MoRb4S4 in #215
functional: DFT (LDA)
largest on-site spin moment: 1.202 Bohr magnetons